First-principles data

GaInS2Te (Cc)
functional: DFT (PBEsol)
electron effective mass: 0.20 electron masses

Sn2TiC3 (P63mc)
functional: WC
remark: doubtful: it includes the strain energy of another functional's geometry
formation energy: 0.48 eV per atom

Ac2O3 (P-3m1), pressure: 12 GPa
functional: HSE06 hybrid DFT
change in volume: -9.377 %

CuNiGe3O8 (Cm)
functional: BEEF-vdW
largest spin moment on one atom: 1.600 μB

CuPd2Zn (Fm-3m), lattice parameters set to MgPd2Cu values
functional: MACE-MPA-0 (machine-learned potential)
remark: without LO-TO splitting
highest zone-center phonon: 162 cm⁻¹

AlZnNi4Zr2 (P-3m1)
functional: HSEsol
volume: 14.0 Å³ per atom

NbGeAs (I4mm)
functional: HSE06 hybrid DFT
lowest optical phonon at the zone centre (negative if imaginary): 161.8 cm⁻¹

CuPdMg4 (I422)
functional: PET-OMat-S (machine-learned potential)
bulk modulus: 58 GPa

BiCa3Ba3Sb2H3 (R32)
functional: DFT (PBEsol)
volume: 27.6 Å³ per atom

CaSrRbO6I (R3), pressure: 5 GPa
functional: HSE06 hybrid DFT
calculated smallest direct gap: 5.413 eV

Fe2RuOsP8 (C2/m), +2% axial strain along [001] at fixed cross-section
functional: r2SCAN0
calculated smallest direct gap: 2.448 eV

MoWGe4 (C2/m)
functional: DFT (PBEsol)
volume: 14.9 Å³ per atom